Calculations on an O atom (bonded to 1 In and 2 Zn; 3.94 Å from the defect) at an O vacancy (charge 0; the missing O was bonded to 2 In and 2 Zn; nearest metals In at 1.7 Å, In at 2.2 Å, Zn at 2.2 Å, Zn at 2.6 Å and In at 3.4 Å) in amorphous 4:2:3 indium-gallium-zinc oxide with LAK on r2SCAN geometries (remark: such values missed their lab check; a learned potential made the glass) yield a ¹⁷O NMR quadrupolar coupling parameter C_Q of 4.48 MHz. Calculations on gaseous BF(NH2) (name: amidofluoroboron) with ωB97M-V//ωB97X-D3(BJ) (remark: not checked against measurements) yield a vertical ionization potential of 8.66 eV, an IE_ad of 7.04 eV, a vertical electron affinity EA_v of 0.20 eV, an EA_adiab of 0.49 eV and a vertical electron detachment energy of the anion of 0.78 eV. Calculations on the reaction NH2* → NH2(g) (desorption of a radical) at a surface Si atom on otherwise H-covered 4H-SiC(0001) (a neighbouring Si bears H, 0.98 nm² cell) with RPBE//r2SCAN+rVV10 (remark: not checked against measurements) yield an energy of desorption of 4.02 eV. Calculations on a freestanding 1.27 nm thick membrane with (10-10) surface orientation, made of TaN in #187 (10 atomic layers, unlike faces with the top one Ta-terminated) with r2SCAN yield a relaxed interlayer distance between layers 1 and 2 from the top of 0.853 Å, a relaxed interlayer distance between layers 2 and 3 from the top of 1.683 Å and a relaxed interlayer distance between layers 3 and 4 from the top of 0.855 Å. With BEEF-vdW on rev-vdW-DF2 geometries, we obtain for an ordered monolayer of the thiol C7H8S (R-SH → RS* + ½ H2, R = benzyl) on (0001) face of bare ruthenium (3.17 molecules per nm², 1 per cell) (remark: not checked against measurements) a ΔE_rxn per molecule (vs uncoated surface + gas, negative if favourable) of -2.06 eV and a work function Φ of the uncoated substrate of 5.23 eV. Calculations on one Hf atom on suspended single-layer h-BN with a double vacancy with r2SCAN+rVV10 (remark: not checked against measurements; leaving the opening costs more) yield an energy barrier for passing through the monolayer from the landing site of 1.10 eV. With B2GP-PLYP-D3(BJ)//ωB97X-D3(BJ), we obtain for gaseous MoCpF2 (name: (cyclopentadienyl)difluoromolybdenum) (remark: not checked against measurements; a ground state's spin is unsure) a vertical ionization potential of 7.63 eV, an IE_ad of 7.02 eV, a vertical electron affinity EA_v of 1.08 eV and an EA_adiab of 1.34 eV. Calculations on C on O's site in α-quartz SiO2 in P3221 (charge +1, spin 1/2, about C1 symmetry, nucleus: O with 1 C at 1.38 Å and 1 Si at 1.67 Å, 1.38 Å from the atom with the most spin) with r2SCAN on HSE06 geometries (remark: this charge is never the stable one) yield an eQV_zz/h at the ¹⁷O nucleus of -10.2 MHz and an atomic spin population (Voronoi partitioning) of 0.141 electrons. With HSE06, we obtain for a Si atom (bonded to 4 O at 1.58 to 1.66 Å; 0.3 Å into the amorphous Al2O3 from the interface) in a stack of a-Al2O3-coated a-SiO2 (remark: one small model of the interface) a net charge on Si from ground-state IAO population analysis of 1.82 e. With PBE0-D3(BJ)//ωB97X-D3(BJ), we obtain for the gas-phase ion-pair formation e⁻ + GaH(OH)2 → Ga(OH)2⁺ + H⁻ + e⁻ (remark: not checked against measurements) a thermochemical onset at 0 K of 10.45 eV. With r2SCAN+rVV10, we obtain for a 2-atom W nanocluster on the Si(100)-(2×1) surface whose dimer atoms are each terminated by one F (lowest form found, including any reaction with the surface) (remark: an atom lies within the surface; it reacts with the surface, and a lower structure may well be missing) a shortest W-W distance in the cluster of 2.34 Å, a d_min to surface F of 1.87 Å, a cluster-projected net spin moment, Hirshfeld scheme of 0.0 μB and a binding energy of the cluster to the surface, relative to the free cluster in the same frozen geometry (positive if bound) of 7.60 eV. Calculations on SiH2(NEt2)2 adsorbed on a free monolayer of MoS2 (coverage 0.72 per nm², intact) with RPBE-D3//r2SCAN+rVV10 (remark: not checked against measurements) yield an adsorption energy, defined as E(adsorbate/surface) − E(surface) − E(free adsorbate) of -0.77 eV. With LAK ΔSCF on r2SCAN geometries, we obtain for the metal atom (of those within 4 Å) whose 1s level changes most at interstitial H (charge +1) in amorphous InGaZnO4 of low density (4.75 g/cm³) (remark: not checked against measurements; a learned potential made the glass; some sites include a lasting rearrangement of the glass) a 1σ width of the Ga 2p core-level shift (CLS) distribution for the 10 sites where that species is Ga of 0.43 eV and a 1σ width of the In 3d core-level shift (CLS) distribution for the 11 sites where that species is In of 0.23 eV. Calculations on the etch step *PtCl3 + *Cl → PtCl4(g) (the Pt is an adatom, and takes Cl from the terrace) on Pt(111) with 5.6 Cl per nm² on its terrace (1.07 nm² cell) with transition-state theory on r2SCAN+rVV10 (remark: not checked against measurements; a higher saddle may lie on the way; its electronic state is in doubt; the products lie above the transition state) yield a log10 k for crossing the barrier at 25 °C (k in s⁻¹) of 3.3, a log10 k for crossing the barrier at 250 °C (k in s⁻¹) of 7.3 and a log10 k for crossing the barrier at 600 °C (k in s⁻¹) of 9.4. Calculations on the decomposition of chemisorbed or physisorbed SiI3 to surface-bound SiI2 and I on Ni/Si-terminated NiSi(111) with rev-vdW-DF2 (remark: not checked against measurements; the surface itself rearranges; a bond is so stretched that an adsorbate may be little more than its pieces) yield a reaction energy relative to isolated adsorbed species, without coadsorbate interactions of -0.79 eV. Calculations on a Cl atom (bonded to Al, and to Ir of the surface) of intact adsorbed AlMeCl2 on bare Ir(111) (coverage 0.98 per nm²) with r2SCAN ΔSCF on r2SCAN+rVV10 geometries (remark: its lab check passed, but had no case like this) yield a Cl 2p3/2 binding energy (referenced to the Fermi level, calibrated to one measured line) of 198.51 eV. Calculations on the gas-phase reaction Sc(OtBu)3 → Sc(OtBu)2 + OtBu with a collision-limit estimate on PBE0-D3(BJ) (remark: not checked against measurements) yield a log10 of an upper bound on the high-pressure rate constant in s⁻¹ at 200 °C of -32.3, a log10 of an upper bound on the high-pressure rate constant in s⁻¹ at 300 °C of -23.3 and a log10 of an upper bound on the high-pressure rate constant in s⁻¹ at 400 °C of -17.1. Calculations on the gas-phase reaction Al(iPr-amd)3 → Al(iPr-amd)2 + iPr-amd (iPr-amd: N,N'-diisopropylacetamidinato) with a collision-limit estimate on ωB97M-V//PBE0-D3(BJ) (remark: not checked against measurements) yield a log10 of an upper bound on the high-pressure rate constant in s⁻¹ at 200 °C of -32.1, a log10 of an upper bound on the high-pressure rate constant in s⁻¹ at 300 °C of -22.5 and a log10 of an upper bound on the high-pressure rate constant in s⁻¹ at 400 °C of -15.8. With HSE06, we obtain for substitutional F at the O site in a-InGaZnO with In:Ga:Zn = 2:1:1 (at an O site originally bonded to In at 2.02 Å, In at 2.06 Å, In at 2.12 Å, Fermi level at the conduction band minimum, against ½F2 and ½O2) (remark: a learned potential made the glass; not checked against measurements; one site in one model; the ion has left its site, so it's more like an interstitial near a neutral vacancy) an energy of formation for charge state -1 of -0.16 eV. Calculations on a slab model of the orthorhombic Pca21 ZrO2 (011) surface (free-standing, 8 cation layers) (polar axis c, at +1.5% biaxial strain, with 1 × (OH⁻ added on the positive face and H⁺ added on the negative face) per 39 Å² cell) with r2SCAN+rVV10 (remark: the same calculation in HSE06 missed its lab check; sensitive to the arrangement of H; the k-mesh can miss a band edge) yield an IP (bulk VBM, P⁺ surface) of 7.32 eV and an ionisation potential from the bulk valence band maximum at the negatively polarised face of 5.93 eV. Calculations on an In atom (bonded to 5 O at 2.10 to 2.22 Å) in amorphous 4:1:1 indium-gallium-zinc oxide (defect-free, quenched sample 4) with LAK on r2SCAN geometries (remark: such values missed their lab check, which had only other elements; a learned potential made the glass) yield a ¹¹⁵In NQCC (C_Q) of 327 MHz. Calculations on wurtzite AlN with Sr on 4.17% of the cation sites and Ti on 4.17% of the cation sites (stress-free, one quasi-random Al44Sr2Ti2N48 cell, single domain) with LDA (remark: not checked against measurements) yield a piezoelectric tensor component e33 of 1.78 C/m2, a piezoelectric tensor component e31 of -0.59 C/m2, a piezoelectric tensor component e15 of -0.38 C/m2 and an effective thin-film piezoelectric coefficient e31,f of -1.24 C/m2. With ωB97X-D3(BJ), we obtain for the abstraction transition state of RhCl(PF3)2(g) + H(g) → Rh(PF3)2(g) + HCl(g) (doublet path) a modulus of the imaginary frequency ω‡ of 478 cm^-1, a length of the extra rhodium-hydrogen bond connecting the two reaction partners of 1.63 Å, a Mayer bond order of the additional Rh–H bond between the two reactants of 0.52, a sum of Hirshfeld atomic charges Σq over the fragment from reactant 1 of -0.05 e and a spin density summed over the first reactant's atoms of 1.00. Calculations on a C atom (bonded to 3 C) of intact adsorbed benzaldehyde on TiN(111), with a full layer of O in the places of the next N, and H on one O in three (coverage 1.08 per nm²) with PBEsol ΔSCF on r2SCAN+rVV10 geometries (remark: its lab check passed, but had no case like this; an idealized termination; a bond of the surface opens) yield a C 1s binding energy (referenced to the Fermi level, calibrated to one measured line) of 284.79 eV.